First-principles data

At the DFT-PBEsol level, Sc$_{2}$AlInN$_{4}$ in Pmma, #51 (2 + 2 superlattice) shows an average distance between Al and its 6 nearest neighbours of 2.182 Å.